Calculated properties

Ba2MgP2 in No. 36
functional: r²SCAN+SOC
hole effective mass (harmonic mean over directions): 0.557 m0

TiMnFePt in F-43m, neutral Pt-on-Fe antisite, 32-atom cell
functional: PBEsol
density of states within about 0.4 eV of the Fermi energy: 0.675 states/eV per atom
spin polarization around the Fermi energy: 11.88 %
total spin magnetic moment of the cell: 39.83 μ_B
largest single-site spin moment (m_max): 3.405 μ_B